C8H8CaO8 (P-1, #2); r2SCAN+rVV10; Vzz(Ca): 1.33 ×10²¹ V/m²; (Vxx − Vyy)/Vzz at the Ca site: 0.71; magnitude of the Ca quadrupole coupling constant: 1.31 MHz; highest-frequency Ca NQR line: 0.266 MHz
ZrAuZn (P-6m2); r2SCAN meta-GGA; Vzz(Zr): -2.16 ×10²¹ V/m²; (Vxx − Vyy)/Vzz at the Zr site: 0.00; magnitude of the Zr quadrupole coupling constant: 9.19 MHz; highest-frequency Zr NQR line: 2.76 MHz; Vzz(Zn): 7.94 ×10²¹ V/m²; (Vxx − Vyy)/Vzz at the Zn site: 0.00
Gd2HfO5 (C2/c); r2SCAN meta-GGA; Vzz(Gd): -15.6 ×10²¹ V/m²; (Vxx − Vyy)/Vzz at the Gd site: 0.69; magnitude of the Gd quadrupole coupling constant: 480 MHz; highest-frequency Gd NQR line: 258 MHz; Vzz(Hf): 18.7 ×10²¹ V/m²; (Vxx − Vyy)/Vzz at the Hf site: 0.69
Sr2Te3O8 (C2/c, #15); r2SCAN meta-GGA; Vzz(Sr): 3.69 ×10²¹ V/m²; (Vxx − Vyy)/Vzz at the Sr site: 0.71; magnitude of the Sr quadrupole coupling constant: 27.2 MHz; highest-frequency Sr NQR line: 4.35 MHz